First-principles data

Task: estimate the HSE03 result for a two-dimensional structure of orthorhombic Sb2Te3 (space group Pnma) (number of layers: 1).
Answer: electron affinity 4.0 eV

Task: estimate the hybrid DFT (HSE06) result for beryllium replacing boron (Be(B)) in c-BP (sublattice concentration 1/27).
Answer: calculated largest energy gap near the Fermi level 1.804 eV and calculated E_gap (HOMO-LUMO) 0.000 eV
In the lab, undoped BP (adamantine, F-43m) shows a band gap of 2.0 eV (300 K).

Task: estimate the DFT (PBEsol) result for cobalt replacing nickel (Co(Ni)) (next to 8 Al and 3 Ti) in trigonal Al9Cu2Ni2Ti2 (space group P3m1) (x_Co = 16.7%).
Answer: density of states N(E) averaged over approximately EF ± 0.4 eV 0.466 states/eV per atom

Q: What does DFT (r2SCAN) give for A15 SnNb3 (space group Pm-3n) (remark: doubtful: the average over energy may be far from the value at the Fermi level itself, and can even change the other way)?
A: The density of states N(E) averaged over approximately EF ± 0.4 eV is 1.009 states/eV per atom.

Task: estimate the WC result for tetragonal CGeSi14 (space group P-42m).
Answer: calculated E_gap (HOMO-LUMO) 0.040 eV

Task: estimate the PW91 result for phosphorus replacing oxygen (P(O)) (next to 2 Nb and 1 Ta) in orthorhombic NbTaO5 (space group Pmn21) (sublattice concentration 1/20).
Answer: total spin magnetic moment of the cell 1 μB and max. atomic spin moment ms 0.718 μB

Task: estimate the GFN1-xTB (tight binding) result for neutral germanium on the tin site (Ge(Sn)) in orthorhombic SnGe7 (space group Pmm2) (32-atom supercell).
Answer: density of states N(E) averaged over approximately EF ± 0.4 eV 0.060 states/eV per atom

Q: What does DFT (PBE) give for a slab cut parallel to the (111) plane of SrH2 (~10 Å thick, outermost H replaced by Cl)?
A: The IP is 6.4 eV.

Q: What does DFT (PBEsol) give for a (110) slab of Ge-IV (7.4 Å film with H-terminated surfaces)?
A: The calculated lowest direct bandgap is 0.586 eV.

Q: What does GFN1-xTB (tight binding) give for orthorhombic Ga3AlAs3Sb (space group Pmm2)?
A: The Voigt–Reuss–Hill shear modulus is 26.70 GPa, the polycrystalline Young's modulus (Hill) is 69.56 GPa, the highest phonon frequency at q = 0 for the cell used in the calculation is 318.8 1/cm, the mixing enthalpy with respect to Pmm2 Al4As3Sb and Pmm2 Ga4As3Sb is -19.81 meV/atom, the Poisson's ratio from the Hill-averaged bulk and shear moduli is 0.303 and the hardness (Vickers, empirical estimate) is 4.031 GPa.

Task: estimate the DFT (r2SCAN) result for phosphorus replacing tellurium (P(Te)) (next to 1 Hg and 3 Zn) in hexagonal ZnHgTe2 (space group P63mc) (x_P = 25%).
Answer: a 4.210 Å, lattice constant c 15.02 Å, ⟨dNN⟩ (dopant site, 4-fold coordination) 2.452 Å and relative change in volume per atom -9.787 %

Task: estimate the DFT (PBE) result for tungsten replacing zirconium (W(Zr)) (14-fold site) in orthorhombic Ti2ZrO (space group Cmmm) (x_W = 25%).
Answer: density of states N(E) averaged over approximately EF ± 0.4 eV 0.799 states/eV per atom

Task: estimate the rSCAN result for a two-dimensional structure of 3R-TaS2 (3L).
Answer: density of states N(E) averaged over approximately EF ± 0.2 eV 0.713 states/eV per atom

Q: What does r2SCAN+D3(BJ)-ATM give for the (11-20) surface of Hg2ZnS2Se (space group P3m1) (10.4 Å film)?
A: The electron affinity is 4.8 eV.

Task: estimate the DFT (LDA) result for neutral platinum on the silicon site (Pt(Si)) in hexagonal PtMg2Si (space group P63/mmc) (32-atom simulation cell, with respect to the elemental phases).
Answer: energy of formation 0.0 eV

Task: estimate the PET-OMat-S+D3(BJ) (machine-learned potential) result for the neutral cadmium vacancy (V(Cd)) in trigonal Zn3CdS4 (space group P3m1) (32-atom simulation cell, with respect to the elemental phases).
Answer: energy of formation 3.3 eV

Q: What does PET-OMat-S+D3(BJ) (machine-learned potential) give for niobium replacing titanium (Nb(Ti)) (site 2 of 3) in trigonal TiSiC2 (space group P3m1) (sublattice concentration 1/12)?
A: The ΔE_sub is 0.6 eV.

Q: What does HSE06@PBE give for a (11-20) slab of trigonal B2NP (space group P3m1) (8.6 Å thick film)?
A: The calculated bandgap energy is 1.6 eV.

Task: estimate the DFT (r2SCAN) result for K4CdP2 (space group R-3m).
Answer: bulk elastic modulus 18 GPa

Task: estimate the DFT (LDA) result for a two-dimensional structure of rhombohedral Sb2SeTe2 (space group R3m) (2L) (remark: doubtful).
Answer: IP 5.5 eV

Task: estimate the DFT (r2SCAN) result for the (100) surface of Bi2O2Se (space group I4/mmm) (3.9 Å film) (remark: doubtful: it includes the strain energy of another functional's geometry).
Answer: surface energy per unit area 0.4 J/m2

Q: What does DFT (LDA) give for hexagonal ZrN (space group P63/mmc)?
A: The density of states N(E) averaged over approximately EF ± 0.4 eV is 0.260 states/eV per atom.

Q: What does MACE-MPA-0+D3(BJ) (machine-learned potential) give for trigonal GaInCu2O4 (space group P-3m1)?
A: The elastic stiffness c44 is 24.27 GPa.

Q: What does rev-vdW-DF2 give for PtPdSe2S2 (space group Pc)?
A: The minimum optical phonon frequency ω_min at the Γ point (imaginary modes negative) is 12.64 1/cm.

Q: What does DFT (PBEsol) give for aluminum replacing tin (Al(Sn)) (4-fold site) in trigonal SnSi2CGe2 (space group P3m1) (sublattice concentration 1/6) (remark: doubtful)?
A: The total spin magnetic moment of the cell is 0.375 μB and the max. atomic spin moment ms is 0.043 μB.

Q: What does DFT (PBE) give for the neutral hafnium vacancy (V(Hf)) in orthorhombic HfO2 (space group Pca21) (24-atom supercell) (remark: doubtful: the moment doesn't fit the electron count, so bands are partly filled on this k-mesh)?
A: The total spin magnetic moment of the cell is 3.002 μB and the max. atomic spin moment ms is 0.517 μB.

Q: What does DFT (PBEsol) give for a (001) slab of cubic PtZn (space group P213) (9.7 Å thick film)?
A: The mean nearest-neighbour distance is 2.533 Å, the film thickness (nucleus to nucleus) is 8.119 Å and the shortest nearest-neighbor distance is 2.480 Å.

Q: What does DFT (LDA) give for a (110) slab of zinc-blende AlP (space group F-43m) (9.7 Å thick film)?
A: The calculated bandgap energy is 0.9 eV.
In the lab, bulk AlP (F-43m) shows a band gap of 2.45 eV (300 K).

Task: estimate the SevenNet-l3i5 (machine-learned potential) result for titanium replacing magnesium (Ti(Mg)) in cubic SnPtMgLi (space group F-43m) (sublattice concentration 1/8).
Answer: ΔE_sub -0.4 eV

Task: estimate the hybrid DFT (HSE06) result for a (11-20) slab of trigonal B3BiAsSb (space group P3m1) (3.7 Å thick film).
Answer: calculated lowest direct bandgap 2.029 eV

Task: estimate the PBE+D3(BJ) result for monoclinic ZrHf2S4TeSe (space group Cm) (remark: doubtful).
Answer: static dielectric constant 39

Task: estimate the MACE-MPA-0 (machine-learned potential) result for the neutral sulfur vacancy (V(S)) in rhombohedral Sn2SSe (space group R-3m) (28-atom simulation cell, with respect to the elemental phases).
Answer: energy of formation 1.1 eV